When Si on La's site next to Y on La's site in hexagonal La2O3 (P-3m1) (charge +1) is calculated with DFT (r2SCAN) (remark: such values missed their lab check, which had only other elements), the initial-state La 3d core-level shift (CLS) in binding energy vs. pristine bulk, mean over 2 atoms 3.2 Å from the defect centre is 0.25 eV, the ΔE_B(La 3d) w.r.t. perfect bulk (initial-state approx., 1 atom, 3.5 Å from defect center) is 0.28 eV, the ΔE_B(La 3d) w.r.t. perfect bulk (initial-state approx., 1 atom, 5.0 Å from defect center) is -0.08 eV and the initial-state La 3d core-level shift (CLS) in binding energy vs. pristine bulk, mean over 2 atoms 5.3 Å from the defect centre is 0.31 eV.